r2SCAN+rVV10 run on polar o-phase (Pca21) ZrO2 (010) film with 2 layers of metal ions and vacuum on both sides, polar along c, each face carrying 2 H2O per 27 Å² surface cell (remark: not checked against measurements; sensitive to the arrangement of H; the k-mesh can miss a band edge) finished: ionisation energy (mean of both faces) = 7.23 eV, electron affinity (mean of both faces) = 2.13 eV, calculated band gap (counting any surface states) = 5.10 eV
r2SCAN+rVV10 run on polar o-phase (Pca21) HfO2 (011) film with 8 layers of metal ions and vacuum on both sides, polar along c, each face carrying 3 HCl per 37 Å² surface cell (remark: not checked against measurements; it may have no barrier to the lower form; sensitive to the arrangement of H; only metastable; the k-mesh can miss a band edge) finished: ionisation energy (polarization's positive face) = 6.91 eV, ionisation energy (polarization's negative face) = 7.49 eV, electron affinity (polarization's positive face) = 3.69 eV, electron affinity (polarization's negative face) = 4.27 eV, calculated band gap (counting any surface states) = 3.22 eV
one-shot HSE06 on r2SCAN+rVV10 orbitals and geometries run on polar o-phase (Pca21) Hf0.5Zr0.5O2 (010) film with 7 layers of metal ions and vacuum on both sides, polar axis along c, alternating Hf and Zr planes, clean surfaces (remark: this method missed its lab check; the k-mesh can miss a band edge) finished: ionisation energy (from the bulk band edge, face with the higher vacuum level) = 8.53 eV, ionisation energy (from the bulk band edge, face with the lower vacuum level) = 8.46 eV